Computed values

Compound & System & Theory & Result \\
\hline
α-cristobalite SiO2(101) with a single-silanol surface concentration of 4.9 × 10¹⁴ cm⁻² & reaction B-O-H* + SiH3(NiPr2) → B-O-SiH3* + HNiPr2 (next cycle's ligand exchange; following O-H* + BCl3 → O-BCl2* + HCl and then O-BCl2* + H2O → O-BCl(OH)* + HCl and then O-BCl(OH)* + H2O → O-B(OH)2* + HCl; the grafted B is bonded to one O of the surface), periodic cell with a 1.63 nm² cross section & r2SCAN+rVV10 & change in the cell's outward dipole (after the step, with any gaseous product gone, from the surface before the step) -0.01 e Å \\
Si(100)-(2×1), with one H on each dimer atom & etch step F2(g) → F (on the site's neighbour Si) + F (on the site's neighbour Si), with the surface's Si-Si and Si-Si parted (the first reaction of F2 near the C-Si back bond of (*Si)2(*SiH)CH; C in place of the reacting Si atom), 1.18 nm² cell & r2SCAN+rVV10 & change in the cell's outward dipole (with the products adsorbed, from the surface before the step) -0.27 e Å \\
Ge(110), with one H on each top Ge atom & etch step (*Ge)(*GeH)GeF2 + HF(g) + HF(g) → (*Ge)GeF3 + *GeH2 + HF(g) (HF breaking the Ge-Ge chain bond, with a second HF as the proton's relay; once the site has reacted with 1 HF), 1.36 nm² cell & r2SCAN+rVV10 & change in the cell's outward dipole (at the transition state, from the surface before the step) -0.15 e Å; change in the cell's outward dipole (after the step, with any gaseous product gone, from the surface before the step) -0.20 e Å \\